First-principles data

compound, symmetry, theory, volume [Å³/atom]
InGaSb₂O₈, P1̄, AM05, 11.7